Calculated properties

CdFeI4 (space group I-4) / r2SCAN+U+rVV10 / E_f -0.53 eV per atom
CsLu3As2Se2 (space group R-3m) / r2SCAN+rVV10 / E_f -1.83 eV per atom